Simulation summary

- transition state for the gas-phase ligand-exchange reaction IrCl(CO)3 + SiH2I2 → IrI(CO)3 + SiH2ClI, reaction path with 2S+1 = 1: ωB97X-D3(BJ) length of the Ir-Cl bond being cleaved 2.61 Å, Ir–Cl Mayer BO (bond being broken) 0.28, length of the Si-I bond being cleaved 2.67 Å, Si–I Mayer BO (bond being broken) 0.70, Ir···I separation in the nascent bond 2.66 Å, Mayer bond index for the forming Ir-I bond 0.56